{"formula": "gaseous Co(PF3)2", "case": "name: bis(trifluorophosphine)cobalt", "xc": "binary-encounter-Bethe (BEB) theory on G0W0 levels//ωB97X-D3(BJ)", "remark": "not checked against measurements", "total electron impact ionisation cross-section at 50 eV [Å²]": 13.7, "total electron impact ionisation cross-section at 70 eV [Å²]": 15.9, "total electron impact ionisation cross-section at 100 eV [Å²]": 16.8, "total electron impact ionisation cross-section at 200 eV [Å²]": 15.5, "total electron impact ionisation cross-section at 500 eV [Å²]": 10.4, "total electron impact ionisation cross-section at 1000 eV [Å²]": 6.66}
{"formula": "adsorbate-free Rh(111)", "case": "band of the symmetric Rh-Ti stretch of Ti bonded to two Cl and four Rh (mixed with the symmetric Ti-Cl stretch of Cl bonded to Rh and Ti; one mode per cell) at the reacting site after the step TiCl3* → TiCl2* + Cl* (earlier: TiCl4 dissociates at its bond to Cl), in-plane cell area of 1.0 nm²", "xc": "r2SCAN+rVV10", "remark": "not checked against measurements; the product may have lower forms", "IR intensity per cell with the field normal to the surface [km/mol]": 13}
{"formula": "loss of H⁺ and 2 H₂O from [Y(C₂H₅O₇P₂)(H₂O)₆] to form [Y(C₂H₄O₇P₂)(H₂O)₄]⁻ in water", "case": "ligand, in any protonation state: 1-hydroxyethane-1,1-diphosphonate", "xc": "ωB97M-V/C-PCM//B3LYP-D4 with no outer waters and a literature proton hydration energy", "remark": "the same calculation in ωB97M-V/SMD missed its lab check", "acid dissociation exponent at 25 °C": 10.6}
{"formula": "4H-SiC", "case": "point defect Zn_Si, 4H structure, hexagonal Si lattice site, charge-neutral, spin moment 2 μB", "xc": "HSE06 (partly with r2SCAN force constants) + T-matrix", "remark": "not checked against measurements; leaves out scattering by the defect's spin or reorientation; rough, as its electronic state depends on the k-points", "lowest resonant phonon-scattering frequency, sharp or broad, from the scattering phase shifts [THz]": 4.5}
{"formula": "GaAs", "case": "Si_Ga–V_Ga pair, charge -2, Cs symmetry, local vibrational mode: the highest of 3", "xc": "DFT-r2SCAN", "ν_harm [cm⁻¹]": 386, "harmonic mode frequency ω (64-site supercell, Brillouin zone sampled at one point) [cm⁻¹]": 396, "harmonic frequency with the defect's ²⁸Si replaced by ³⁰Si [cm⁻¹]": 375}
{"formula": "organosilicate glass (SiCOH) with CH3/Si = 1/3 (Si₃₀C₁₀O₅₅H₃₀ model)", "case": "reaction Si-O + CH3OH → Si-OCH3 + H-O of one molecule with one Si-O bond, at one 1.63 Å bond selected for a low product energy, attacked Si coordinated by 3 O and 1 C, leaving O by 2 Si, Si–O–Si angle 151°", "xc": "r2SCAN+rVV10", "remark": "the glass is a bond-switching model", "ZPE correction to the energy of the reactant complex (relative to the isolated molecule and pristine glass) [eV]": 0.09, "transition-state ΔZPE with respect to the free molecule and the bare glass [eV]": -0.01, "zero-point energy correction to the reaction energy (relative to the free gas and the empty glass) [eV]": 0.05}
{"formula": "transition state of the gas-phase reaction Hf(CH3O)(MeCp)2(CH3) + SiH(NH2)3 → HfH(MeCp)2(CH3) + Si(NH2)3(OCH3)", "case": "singlet path; second reactant: a molecular model of a hydride on nitride; surface modeled: silicon nitride", "xc": "ωB97X-D3(BJ)", "d(Hf–O) of the breaking bond [Å]": 2.04, "Hf-O Mayer bond order (breaking bond)": 0.68, "d(Si–H) of the breaking bond [Å]": 1.49, "Si-H Mayer bond order (breaking bond)": 0.81, "bond-forming Hf···H distance [Å]": 2.36, "Mayer bond index for the forming Hf-H bond": 0.15}
{"formula": "the gas-phase ion-pair formation e⁻ + Mo(NtBu)Cl → Mo(NtBu)⁺ + Cl⁻ + e⁻", "xc": "CCSD(T)//ωB97X-D3(BJ)", "remark": "not checked against measurements; some of this molecule's thresholds have a large triples correction", "minimum energy thermochemically required for the reaction at 0 K [eV]": 7.47}
{"formula": "amorphous In-Ga oxide (In:Ga = 1:2)", "case": "O atom (bonded to 1 In and 2 Ga; 2.97 Å from the defect) at an O vacancy holding two H (charge 0; as two H on metals; the missing O was bonded to 2 In and 1 Ga; nearest metals Ga at 1.9 Å, Ga at 2.7 Å, In at 2.9 Å, Ga at 3.2 Å and In at 3.3 Å)", "xc": "DFT-r2SCAN", "remark": "such values missed their lab check; a learned potential made the glass", "NQCC C_Q for ¹⁷O [MHz]": 4.12, "asymmetry parameter of the nuclear quadrupole interaction": 0.43}
{"formula": "a single Sb adatom on bare β-Si3N4(0001)", "xc": "DFT-PBEsol", "remark": "not checked against measurements; the surface is metastable, as it has a lower form", "adsorption energy referenced to the isolated gas-phase atom (negative if bound) [eV]": -3.309}
{"formula": "amorphous InZnO_x (In/Zn = 1/2)", "case": "O atom (bonded to 2 In and 2 Zn; 2.92 Å from the defect) (the lower in shift of 2 such) at an O vacancy (charge +2; the missing O was bonded to 2 In and 2 Zn; nearest metals Zn at 2.3 Å, Zn at 2.3 Å, In at 2.7 Å, In at 3.0 Å and Zn at 3.0 Å)", "xc": "DFT-r2SCAN", "remark": "not checked against measurements; a learned potential made the glass; without the cell's charged background, about 0.2 eV higher per unit of positive charge; with the core hole its sign may differ", "initial-state contribution to the O 1s binding energy shift from the average over O atoms in the defect-free film [eV]": -0.09, "O 1s binding energy shift in the initial-state approximation, relative to the same atom without the defect [eV]": 0.08}
{"formula": "amorphous HfO₂ with 6.7 OH per nm², then with OH replaced by F at 5.0 per nm²", "case": "recoil ejection of HfF from the surface, HfF given 17.33 eV along the outward surface normal as one unit, bound by 3 Hf-O and 2 Hf-F bonds, Hf 1.91 Å beneath the top atom, 1.19 nm² cell, T = 0 K, one MD run, leaving fragment counted as the kicked atoms and any ligands that stayed on them, without those that detached", "xc": "r2SCAN molecular dynamics", "remark": "a learned potential made the glass", "sum of the atomic-sphere magnetic moments of the departing fragment at 13.3 fs [μ_B]": 0.00, "sum of the atomic-sphere magnetic moments of the departing fragment at 26.8 fs [μ_B]": 0.00, "sum of the atomic-sphere magnetic moments of the departing fragment at 41.8 fs [μ_B]": 0.00, "sum of the atomic-sphere magnetic moments of the departing fragment at 64.3 fs [μ_B]": 0.00, "sum of the atomic-sphere magnetic moments of the departing fragment at 94.3 fs [μ_B]": 0.00, "sum of the atomic-sphere magnetic moments of the departing fragment at 130.3 fs [μ_B]": 0.00}
{"formula": "amorphous InZnO_x (In/Zn = 2/1)", "case": "O atom (bonded to 3 In; to 4 In without the defect; 2.47 Å from the defect) at an O vacancy holding two H (charge +2; as one H on metal and a hydroxyl; the missing O was bonded to 4 In; nearest metals In at 2.1 Å, In at 2.3 Å, In at 2.3 Å, In at 2.7 Å and Zn at 3.7 Å)", "xc": "DFT-r2SCAN", "remark": "not checked against measurements; a learned potential made the glass; without the cell's charged background, about 0.2 eV higher per unit of positive charge; with the core hole its sign may differ", "initial-state contribution to the O 1s binding energy shift from the average over O atoms in the defect-free film [eV]": -0.25, "O 1s binding energy shift in the initial-state approximation, relative to the same atom without the defect [eV]": 0.23}
{"formula": "a-In–Ga–Zn–O with cation ratio In:Ga:Zn = 1:3:2", "case": "O atom (bonded to 3 Ga at 1.82 to 1.91 Å), quenched sample no. 8, free of defects", "xc": "HSE06 on r2SCAN geometries", "remark": "such values missed their lab check; a learned potential made the glass", "NQCC C_Q for ¹⁷O [MHz]": 5.71}
{"formula": "a Ga dangling bond (backed by two As and one O) with Si in place of the Ga near the interface of Al2O3 on Ga-terminated GaAs(001)", "case": "0.7 Å into the GaAs from interface 1, the upper cation-terminated (001) face of GaAs against Al2O3", "xc": "DFT-r2SCAN", "remark": "one site in one model; one charge is only metastable; the defect moves or rebonds away from this site; the same calculation in HSE06 missed its lab check", "ε(+2/+1) − E_VBM, GaAs [eV]": -0.12}
{"formula": "gas-phase reaction TaHCl₄ + H₂ → TaH₂Cl₃ + HCl", "xc": "ωB97X-D3(BJ)", "d(Ta-Cl) for the reacting bond of reactant 1 [Å]": 2.27, "Mayer bond order in reactant 1 of the Ta–Cl bond involved in the reaction": 1.20, "first reactant's Hirshfeld charge on tantalum [e]": 0.58, "reacting H–H bond distance in reactant 2 [Å]": 0.76, "order of the reacting hydrogen-hydrogen bond in the second reactant from Mayer analysis": 1.00}